cubic Y₂O₃, defect pair of yttrium-site silicon and an oxygen-site vacancy (SiY–VO), charge -1, C1 symmetry | HSE06 at r²SCAN's lattice | interatomic distance d_Si–O from the defect Si, averaged over 2 adjacent O atoms 1.723 Å